Calculated properties

Compound & Space group & Theory & 400–700 nm absorption cross section per volume of a sphere in water in the small-particle limit [μm²/μm³] & 700–1350 nm absorption cross section per volume of a sphere in water in the small-particle limit [μm²/μm³] \\
\hline
ordered Mg$_{0.5}$Zn$_{1.5}$Rh & P2$_1$/m & DFT (r2SCAN) & 20 & 5.5 \\
Bi$_2$La$_2$Ca & P4/mbm & r2SCAN+rVV10 & 12 & 5.6 \\
TeSe & Pmmn & r2SCAN+rVV10 & 18 & 3.8 \\
VTa$_2$B$_4$ & Immm & DFT (r2SCAN) & 13 & 5.7 \\
In$_4$Au$_2$Ca & Cmmm & DFT (r2SCAN) & 8.7 & 2.3 \\
Ga$_3$Ni$_2$Y & P6/mmm & DFT (r2SCAN) & 19 & 6.5 \\
PdPtCuSb & F-43m & DFT (r2SCAN) & 19 & 8.0 \\
GaZn$_6$Ag & R$\bar{3}$ & DFT (r2SCAN) & 5.5 & 2.0 \\
Ga$_4$CaLi & P$\bar{6}$m2 & DFT (r2SCAN) & 11 & 4.7 \\
Zn$_5$Au$_2$ & C2/c & DFT (r2SCAN) & 14 & 2.0 \\
AuPd$_5$Ge & P4/mmm & DFT (r2SCAN) & 19 & 5.1 \\
Y$_2$CaGe$_2$ & P4/mbm & DFT (r2SCAN) & 14 & 4.1 \\
Sc3RuZn8 & P3m1 & DFT (r2SCAN) & 14 & 5.4 \\
BiCa & P6$_3$/mmc & r2SCAN+rVV10 & 17 & 0.54 \\
Ag$_4$Mg$_6$Sr & P$\bar{6}$m2 & DFT (r2SCAN) & 24 & 1.8 \\
β1-Mg$_3$Nd & - & DFT (r2SCAN) & 18 & 5.1 \\
Ga$_2$Cu$_3$Ca$_2$ & C2/m & DFT (r2SCAN) & 25 & 4.8 \\
Al$_5$PtRhCa & Imm2 & DFT (r2SCAN) & 19 & 5.0 \\
Bi$_2$InY & P4/mmm & r2SCAN+rVV10 & 16 & 3.1 \\
GaCr$_3$Nb$_2$ & R$\bar{3}$m & DFT (r2SCAN) & 10 & 3.4 \\
Zr$_2$N & P4$_2$/mnm & DFT (r2SCAN) & 16 & 7.7 \\
PbHgSr & P6$_3$mc & DFT (r2SCAN) & 14 & 2.6 \\
Sr2RhInN & P4/mmm, no. 123 & DFT (r2SCAN) & 33 & 7.3 \\
Ti$_6$Sb$_2$P & P$\bar{6}$2m & DFT (r2SCAN) & 17 & 3.7 \\
Sn$_3$Ca$_3$Sr$_4$N$_2$ & Cmmm & DFT (r2SCAN) & 12 & 3.4 \\
DyRu2Ge2 & I4/mmm, no. 139 & DFT (r2SCAN) & 17 & 8.2 \\
Ru$_2$Sr$_2$CP$_2$ & C2/m & DFT (r2SCAN) & 15 & 8.4 \\
Ni$_3$La$_2$P & Fmmm & DFT (r2SCAN) & 18 & 4.4 \\
AlPdNiSc & F$\bar{4}$3m & DFT (r2SCAN) & 23 & 6.1 \\
Au$_{15}$Ca$_2$Sb$_2$ & R$\bar{3}$m & DFT (r2SCAN) & 23 & 4.0 \\
InEu & P4/mmm & DFT (r2SCAN) & 16 & 7.5 \\
RhCo$_5$ & Cmmm & DFT (r2SCAN) & 12 & 3.9 \\